DFT (PBE) run on C15 V2Ta, neutral N at an interstitial site (N_i), supercell of 24 atoms, under tantalum-rich conditions finished: formation energy = -1.69 eV
DFT (PBEsol) run on GaBSb2 (space group R3m), neutral Ga monovacancy (V_Ga), 28-atom host supercell, chemical potentials taken from the elemental phases finished: formation energy = 0.37 eV
vdW-DF-cx run on ordered WSe1.75Te0.25 (space group Cm), neutral W monovacancy (V_W) (site 1 of 4), 24-atom host supercell, chemical potentials taken from the elemental phases (remark: doubtful: it includes the strain energy of another functional's geometry) finished: formation energy = 4.20 eV
DFT-LDA run on ordered Ga0.5Al0.5P (space group R3m), neutral Al-on-P antisite (Al_P) (next to 1 Al and 3 Ga), 28-atom host supercell, chemical potentials taken from the elemental phases (remark: doubtful: it includes the strain energy of another functional's geometry) finished: formation energy = 3.47 eV
r2SCAN meta-GGA run on SrSnP (space group P4/nmm), neutral P vacancy, 24-atom cell, from the pure elements (remark: doubtful: it includes the strain energy of another functional's geometry) finished: formation energy = 1.22 eV
AM05 run on SnSi5Ge6 (space group Pm), neutral Si-on-Ge antisite (Si_Ge) (site 6 of 6), 24-atom host supercell, chemical potentials taken from the elemental phases (remark: doubtful: it includes the strain energy of another functional's geometry) finished: formation energy = -0.03 eV
DFT (PBEsol) run on Nb3C2I (space group P-3m1), neutral B at an interstitial site (B_i), 24-atom host supercell, chemical potentials taken from the elemental phases finished: formation energy = 1.97 eV
DFT-LDA run on ZrSeF2 (space group P4/mmm), neutral Se self-interstitial (Se_i), 32-atom host supercell, chemical potentials taken from the elemental phases (remark: doubtful: it includes the strain energy of another functional's geometry) finished: formation energy = -0.02 eV
PBE+D3(BJ) run on ordered In0.25Al0.75N (space group P3m1), neutral N monovacancy (V_N) (site 2 of 4), 32-atom host supercell, chemical potentials taken from the elemental phases (remark: doubtful: it includes the strain energy of another functional's geometry) finished: formation energy = 4.69 eV
vdW-DF-C09 run on WSiC2 (space group P3m1), neutral Si-on-W antisite (Si_W) (site 1 of 2), 32-atom host supercell, chemical potentials taken from the elemental phases (remark: doubtful: it includes the strain energy of another functional's geometry) finished: formation energy = -0.30 eV
MACE-MPA-0 (machine-learned potential) run on iridium oxide (IrO2) (space group P42/mnm), neutral H at an interstitial site (H_i), supercell of 24 atoms, under iridium-rich conditions finished: formation energy = -0.22 eV
DFT (PBEsol) run on Li3GaAl2O6 (space group C2/m), neutral O vacancy (next to 1 Al, 2 Ga and 3 Li), 36-atom cell, from the pure elements finished: formation energy = 5.50 eV